Simulation summary

| crystal | symmetry | theory | computed least direct gap [eV] |
|---|---|---|---|
| MnO | F-43m | r²SCAN+U | 1.11 |